Crystal  Symmetry  System  Method  Remark  Result
am-InGaZnO₄  -  O atom (bonded to 1 In, 1 Ga and 1 Zn; 3.71 Å from the defect) at interstitial H (charge +1; as a hydroxyl; nearest metals Ga at 2.4 Å, Zn at 2.5 Å, Zn at 2.7 Å, Zn at 2.8 Å and Ga at 3.0 Å)  HSE06 on r2SCAN geometries  such values missed their lab check; a learned potential made the glass  ¹⁷O NMR quadrupolar coupling parameter C_Q 5.80 MHz
NH₂/NH-terminated amorphous Si₃N₄ (4.3 NH₂/nm², 4.3 NH/nm²)  -  reaction C3H8Cl2NSi* + H* → C3H9Cl2NSi at a full inhibitor layer of trichloro(propyl)silane (bound by Si(nPr)Cl3 + H* → SiC3H7Cl2* + HCl; 2.6 per nm²), lateral cell area: 1.16 nm²  r2SCAN+rVV10  this method missed its lab check on layers' densities and losses; its edge-sharing tetrahedra may be unusually reactive; one patch of a glass that a learned potential made; other bonds change too; the slab has a lower form  ΔE_rxn to the adsorbed products 2.23 eV; reaction energy to the separated products 3.14 eV; desorption energy E_des of the gas-phase product 0.91 eV
the gas-phase reaction SiI2(CH3)2 → SiI2CH3 + CH3  -  -  PBE0-D3(BJ)  not checked against measurements  reaction enthalpy ΔrH at T = 298 K 355.4 kJ mol⁻¹; ΔS at 298 K and 1 bar 171 J/(mol K)
gaseous MoCl2(OiPr)  -  name: dichloro(isopropoxo)molybdenum  ωB97M-V//ωB97X-D3(BJ)  not checked against measurements  adiabatic electron affinity (EA_a) 1.72 eV
Si(110), with one H on each top Si atom  -  C atom (in C2H5O2; bonded to 3 H and C) of reacted acetic acid (turned into C2H5O2 (with H from the slab, on Si)), coverage 0.80 per nm²  r2SCAN ΔSCF on r2SCAN+rVV10 geometries  not checked against measurements; other products may be lower  chemical shift ΔEb of the carbon 1s binding energy relative to carbon bonded to 3 hydrogen atoms and to carbon in AcOH vapour -1.78 eV; C 1s BE shift due to initial-state effects (ref. C bound to 3 H and C in AcOH vapour) -0.28 eV; core-hole screening contribution to the C 1s binding energy shift with respect to C bound to 3 H and another C in gaseous AcOH -1.50 eV
bare (110) face of RuAl  -  surface Ru atom (bonded to 2 H, 6 Al and 4 Ru, and to B of the adsorbate; 0.3 Å above the adsorbate-free surface's top heavy atom) beside intact adsorbed B2H6, at a coverage of 1.00/nm²  PBEsol ΔSCF on r2SCAN+rVV10 geometries  its lab check passed, but had no case like this; at best metastable, as a reacted form is lower  XPS chemical shift of Ru 3d5/2 from the substrate component 0.45 eV
SiMeCl3 adsorbed on bare Ru(0001)  -  molecularly adsorbed at 0.99 per nm²  vdW-DF2  the same calculation in r2SCAN+rVV10 missed its lab check; at best metastable, as a reacted form is lower in r2SCAN+rVV10  energy of adsorption, negative when adsorption is favorable -0.43 eV
oxidation of the Ge–Ge bond in the germanium cluster model Ge(GeH₃)F₂–GeH₃ by peracetic acid in aqueous solution  -  microsolvated by 3 additional H2O, c(etchant) = 1 mol/L, oxidation in multiple steps  LC-ωPBE-D3(BJ)/SMD//B3LYP-D4  this method missed its lab check; the change with temperature is unreliable; ωB97M-V's barriers for Ge and SiGe are far above those from measured etch rates  log10(k_Eyring/s⁻¹) per bond at 80 °C with 1 mol/L etchant -8.2
MgCu2-type LuAl₂  -  -  r2SCAN + Boltzmann transport  this method missed its lab check  phonon-limited electrical resistivity at 295 K 20.5 uOhm cm; phonon-limited electrical resistivity at 373 K 26.6 uOhm cm; phonon-limited electrical resistivity at 673 K 47.2 uOhm cm
gaseous CoCl2(py)⁺  -  quintet, cation of: dichloro(pyridine)cobalt  B2GP-PLYP-D3(BJ)//ωB97X-D3(BJ)  the triplet is spin-contaminated, so the true gap may differ much  triplet–quintet electronic energy gap, E(triplet) − E(quintet) 0.63 eV
layer-ordered wurtzite AlN with Sc on 41.7% of cation sites, all in every second (0001) cation layer  -  Al₂₈Sc₂₀N₄₈ supercell, cell relaxed to zero stress, no domain walls  r2SCAN+rVV10  -  clamped-ion piezoelectric constant e33 -0.58 C/m²; internal-strain part of the piezoelectric stress constant e33 2.55 C/m²; clamped-ion elastic constant C33 343 GPa
amorphous SiO₂ surface with an OH density of 4.1 nm⁻²  -  HfCl4 adsorbed on a full inhibitor layer of butanoic acid (bound by nPrCOOH + OH* → C4H7O2* + H2O; 3.4 per nm²), lateral cell area: 1.45 nm²  transition-state theory on HSE06-D3(BJ)//r2SCAN+rVV10  not checked against measurements; one patch of a glass that a learned potential made; the slab has a lower form; with estimated vibrations  activation energy for molecular desorption from the Arrhenius equation at 250 °C 1.65 eV; log10(k_des/s⁻¹) for molecular desorption at 150 °C -1.7; log10(k_des/s⁻¹) for molecular desorption at 250 °C 2.1; log10(k_des/s⁻¹) for molecular desorption at 350 °C 4.6
BN  F-43m  O on N's site next to interstitial H, in its lowest form at each charge  r²SCAN  not checked against measurements  P_min (q = 0), lowest principal value of the elastic dipole tensor Pij (P > 0 for expansion) 8.0 eV; median of the three elastic dipole tensor eigenvalues for the defect with charge 0 (positive when the crystal tends to expand) 8.0 eV; P1 in the 0 charge state (elastic dipole principal values ordered P1 ≥ P2 ≥ P3, positive for dilatation of the crystal) 18.5 eV
Au_S in free-standing monolayer 1T-SnS₂  -  -  HSE06  depends on the cell's size; such values missed their lab check  (0/-1) acceptor level above the valence band 2.55 eV; (0/-1) acceptor level below the conduction band -0.02 eV; ε(0/-1) − E_vac -4.89 eV
Si substituting for one W atom at a depth of 3.1 Å in W(100)  -  -  rev-vdW-DF2  this method missed its lab check on pure metals  E_f(Si_W) with respect to solid Si and W 0.39 eV; energy of segregation from the corresponding site 4.6 Å deep to this site (negative if favorable) -0.49 eV
Si-doped rutile TiO₂ (1 Si replacing Ti in 8 formula units)  -  coherent epitaxial (101) film on IrO₂ substrate, space group P1̄, parent rutile axes  PBEsol on r2SCAN+rVV10 geometries  not checked against measurements  ⟨Z*aa⟩ of O -2.93 e; ⟨Z*bb⟩ of O -2.82 e; mean Born effective charge Z*cc of O -3.49 e
individual Ir atom on a free-standing 1H-WSe₂ monolayer in which O occupies one Se site of the upper Se plane  -  -  RPBE on r2SCAN+rVV10 geometries  the same calculation in r2SCAN+rVV10 missed its lab check; the saddle is unconfirmed  ETS (through-sheet penetration, free atom = 0) 0.11 eV; ΔETS for passing through the sheet (ref. adatom on pristine sheet) 1.96 eV
monolayer InSe on a polar monolayer of α-In2Se3  -  1×1 on 1×1 cells, the polar layer strained to fit, the polar layer's dipole away from InSe, which lies on its sixfold side  HSE06 on r2SCAN+rVV10 geometries  not checked against measurements  E_VBM − E_vac (top-side vacuum, k at 0.26 of Γ→K) -6.341 eV; layer-resolved VBM weight (layer 1, numbered bottom to top) 17 %; layer-resolved VBM weight (layer 2, numbered bottom to top) 83 %; Γ-point CB edge position vs. top vacuum level -5.243 eV; layer-projected weight of the conduction band minimum (CBM) on layer 1 from the bottom 92 %; layer-projected weight of the conduction band minimum (CBM) on layer 2 from the bottom 8 %
pentatungsten trisilicide  I4/mcm  Si self-interstitial (Siᵢ), most favourable hollow-site position identified, excluding dumbbell configurations  r²SCAN  -  relaxation volume in a 128-site supercell 17.2 Å^3; QTAIM charge of the Si interstitial atom 0.09 e
amorphous Al2O3 with 7.2 OH per nm²  -  full inhibitor layer of pivalic acid (bound by tBuCOOH + OH* → C5H9O2* + H2O), 1.11 nm² cell, 3.6 molecules per nm²  r2SCAN+rVV10  one patch of a glass that a learned potential made; the slab has a lower form  highest occupied level of the slab relative to vacuum -6.00 eV; lowest unoccupied state of the slab, referenced to vacuum -1.34 eV
disilicon dinitride oxide  Cmc2₁  Al–vacancy defect pair (Al_Si–Vac_O), charge +1, atom: N with 2 Si at 1.70 to 1.71 Å and 1 Al at 1.75 Å, 1.7 Å from the defect  HSE06 ΔSCF on r2SCAN geometries  such values missed their lab check  N 1s core-electron binding energy shift (ΔCEBE) relative to the pristine lattice 0.15 eV
one Br atom on free-standing monolayer h-BN with a divacancy  -  activated complex for permeation  r2SCAN+rVV10  bonds of the sheet break open  separation from the middle plane of the host sheet 0.01 Å; Bader effective charge of Br -0.44 e; magnetic moment in the PAW sphere of Br 0.12 μB; shortest distance between the guest Br and the B atoms of the sheet 1.95 Å; maximum atomic displacement Δr_max within the membrane 0.81 Å; E_def(sheet) 1.64 eV
transition state in the aqueous cleavage of the Ge-Ge bond of Ge(GeH3)2F-GeH3 (a cluster model of germanium) by HF  -  3 further explicit waters, etchant at 1 mol/L, direct path with no adduct; at this point: Ge-F forms, Ge-Ge breaks and 4 H transfers  ωB97M-V/SMD//B3LYP-D4  -  Wiberg bond index (WBI) for the Ge-Ge bond to the departing group 0.08; charge of the central Ge in Knizia's intrinsic atomic orbital scheme 0.95 e; partial charge on the leaving germanium from intrinsic atomic orbital analysis -0.25 e; Ge-F WBO (bond being formed) 0.54
Si4O5N2 on Si(001)  -  Si atom (bonded to 2 O at 1.59 to 1.63 Å and 2 N at 1.72 to 1.78 Å; 2.5 Å from the defect's centre; 1.5 Å into the amorphous Si4O5N2 from the interface) at a Si dangling bond (backed by two N and one O) (charge +1; 1.4 Å into the amorphous Si4O5N2 from the interface) in a stack  r2SCAN ΔSCF on HSE06 geometries  atoms' shifts narrowly missed their lab check; one small model of the interface; the frozen core made Si's shifts 12% too large in test molecules  EB(Si 2p, with defect) − EB(Si 2p, same atom without defect) 1.14 eV